DFT results

compound  symmetry  case  method  result
ReAsF  P-6m2  1.5 GPa  PBE+D3(BJ)  unit-cell edge length a 2.814 Å; lattice parameter c 12.59 Å; theoretical density 10.77 g/cm3; ⟨d_NN⟩ 2.481 Å; distance from fluorine to the closest atom in its first coordination shell 2.375 Å; d_max from F to its first coordination shell 2.375 Å
InGaO3  R-3  -  DFT (PBEsol)  unit-cell edge length a 5.242 Å; lattice parameter c 14.12 Å; theoretical density 6.898 g/cm3; ⟨d_NN⟩ 1.988 Å; distance from oxygen to the closest atom in its first coordination shell 1.958 Å; d_max from O to its first coordination shell 2.277 Å